Computed values

- vacuum-separated Hf0.5Zr0.5O2 (001) slab containing 6 cation planes and constructed from the tetragonal structure (space group P42/nmc), indices in the a, b, c = 3.6, 3.6, 5.2 Å setting, Hf/Zr alternating plane by plane, adsorbate-free: r2SCAN+rVV10 (remark: not checked against measurements) effective coordination number in cation layer 1 (counted from the surface, mean of both faces) 4.7, effective coordination number in cation layer 2 (counted from the surface, mean of both faces) 5.8, effective coordination number in cation layer 3 (counted from the surface, mean of both faces) 6.2
- freestanding (-101)-oriented monoclinic HfO2 (P21/c) thin film with a thickness of 8 cation layers, F substituted for O at 2 F per O, 3 O replaced per 35 Å² on each face: r2SCAN+rVV10 (remark: not checked against measurements) effective coordination number in cation layer 1 (counted from the surface, mean of both faces) 5.7, effective coordination number in cation layer 2 (counted from the surface, mean of both faces) 7.2, effective coordination number in cation layer 3 (counted from the surface, mean of both faces) 6.7, effective coordination number in cation layer 4 (counted from the surface, mean of both faces) 6.8